First-principles data

Formula, Space group, System, Method, Remark, Result
zinc blende boron nitride, -, "H(i), net spin 1 μB at charge 0 and 0 μB at charge -1, in a metastable form at charge 0", DD-r²SCAN, such values missed their lab check, "vertical optical emission energy, conduction band to defect, charge 0 before capture 1.22 eV; optical ionization energy (vertical) for electron detrapping from charge -1 4.42 eV; vertical photoluminescence energy for hole capture at charge -1 2.26 eV; vertical absorption energy for exciting a valence band electron to the defect at charge 0 5.45 eV"
bixbyite In2O3, Ia-3, "Zn on In's site next to Zn on In's site, charge -1, spin 1/2, on the In site with 6 O at a mean 2.18 Å and the In site with 6 O at a mean 2.19 Å, about C1 symmetry, nucleus: Zn with 5 O at 2.05 to 2.16 Å, part of the defect, 2.58 Å from the atom with the most spin", DD-PBE0 on HSE06 geometries, this charge is never the stable one; the isotropic part lacks core polarization, isotropic hyperfine coupling constant of ⁶⁷Zn -14.4 MHz; b(⁶⁷Zn) (hyperfine convention A∥ = a + 2b) 1.29 MHz